| Compound | Symmetry | System | Functional | Remark | Result |
|---|---|---|---|---|---|
| MnAlCrO₄ spinel | #74 | - | r2SCAN+U | - | rms displacement at 298 K (Cr, a) 0.058 Å; rms displacement at 298 K (Cr, b) 0.055 Å; rms displacement at 298 K (Cr, c) 0.057 Å; rms displacement at 298 K (O, a) 0.066 Å; rms displacement at 298 K (O, b) 0.068 Å; rms displacement at 298 K (O, c) 0.067 Å |
| orthorhombic PdSi | - | - | r²SCAN | - | highest phonon frequency 383 cm-1; mean phonon frequency 208 cm-1; Debye temperature of the mean phonon frequency 399 K; widest phonon gap 35 cm-1; zero point energy 38.7 meV/atom; isochoric specific heat at 298 K 0.337 J/(g K) |
| CsTh₂(PO₄)₃ | #15 | p-type transport | r2SCAN+SOC | - | Seebeck coefficient at 300 K (doping 1e+18 per cm³) 670 μV/K; Seebeck coefficient at 300 K (doping 1e+19 per cm³) 472 μV/K; Seebeck coefficient at 300 K (doping 1e+20 per cm³) 274 μV/K; Seebeck coefficient at 300 K (doping 1e+21 per cm³) 93 μV/K |
| Cd₂ZnSe₃ | #44 | - | r2SCAN+rVV10 | - | formation energy -0.75 eV per atom |
| HgBeS₂ | #33 | - | r²SCAN | - | electron Frohlich coupling 0.871; electron polaron binding 26 meV; electron polaron mass 0.29 m_e; hole Frohlich coupling 1.61; hole polaron binding 49 meV; mean longitudinal polar phonon 30 meV |
| Ti₈CO₄ | #115 | - | r²SCAN | - | volume 11.5 Å³ per atom |
| ZnInAlTeSe3 | P1 | - | r2SCAN and r2SCAN+rVV10 | signs depend on the cell's orientation | Pockels coefficient (r63) -4.26 pm/V; Pockels coefficient (r41) -3.34 pm/V; Pockels coefficient (r52) -3.34 pm/V; Pockels coefficient (r23) -1.10 pm/V; Pockels coefficient (r11) -1.07 pm/V; Pockels coefficient (r53) -0.73 pm/V |
| ordered Mg₀.₂Hg₀.₈S | #119 | - | r2SCAN+rVV10 and r2SCAN | signs depend on the cell's orientation | piezoelectric stress coefficient (e15) -0.66 C/m²; piezoelectric stress coefficient (e31) -0.58 C/m² |
| Mg₂GeO₄ | #62 | electrons in the conduction band | HSE06+SOC | - | highest power factor over relaxation time (300 K) 2.6 ×10¹⁰ W/(m K² s); highest power factor over relaxation time (600 K) 7.2 ×10¹⁰ W/(m K² s); highest power factor over relaxation time (900 K) 13 ×10¹⁰ W/(m K² s) |
| CaGd2O4 | Fd-3m | - | r²SCAN | - | volume 16.5 Å³ per atom |
| ordered RuSb₀.₅As₁.₅ | #6 | p-type transport | HSE06+SOC | - | Seebeck coefficient at 300 K (doping 1e+18 per cm³) 451 μV/K; Seebeck coefficient at 300 K (doping 1e+19 per cm³) 263 μV/K; Seebeck coefficient at 300 K (doping 1e+20 per cm³) 114 μV/K; Seebeck coefficient at 300 K (doping 1e+21 per cm³) 56 μV/K |
| LaRuF₆ | #225 | - | r2SCAN and HSE06 | has imaginary modes | electronic permittivity 2.17; ionic permittivity 2.94; refractive index 1.47; birefringence 0.000; reflectance below the gap 0.037; electronic polarisability 10.8 Å³ per formula unit |
| ScGaAl₂O₆ | #15 | electrons in the conduction band | r2SCAN+SOC | - | Seebeck coefficient at 300 K (doping 1e+18 per cm³) -397 μV/K; Seebeck coefficient at 300 K (doping 1e+19 per cm³) -208 μV/K; Seebeck coefficient at 300 K (doping 1e+20 per cm³) -81 μV/K; Seebeck coefficient at 300 K (doping 1e+21 per cm³) -86 μV/K |
| CuPS₃ | #136 | p-type transport | HSE06+SOC | - | Seebeck coefficient at 300 K (doping 1e+18 per cm³) 654 μV/K; Seebeck coefficient at 300 K (doping 1e+19 per cm³) 456 μV/K; Seebeck coefficient at 300 K (doping 1e+20 per cm³) 263 μV/K; Seebeck coefficient at 300 K (doping 1e+21 per cm³) 100 μV/K |
| LaSe₂F | #2 | - | r²SCAN | - | electron Frohlich coupling 1.74; electron polaron binding 48 meV; electron polaron mass 0.82 m_e; hole Frohlich coupling 2.32; hole polaron binding 64 meV; hole polaron mass 2.3 m_e |
| τ-MnAl | - | - | r²SCAN | - | highest phonon frequency 362 cm-1; mean phonon frequency 241 cm-1; Debye temperature of the mean phonon frequency 462 K; widest phonon gap 0 cm-1; zero point energy 44.8 meV/atom; isochoric specific heat at 298 K 0.541 J/(g K) |